First-principles data

| crystal | space group | method | compression modulus [GPa] |
|---|---|---|---|
| RhTiTe4 | C2/m | r2SCAN+rVV10 | 31 |
| Sr3MgZn3 | Cmcm | DFT-r2SCAN | 28 |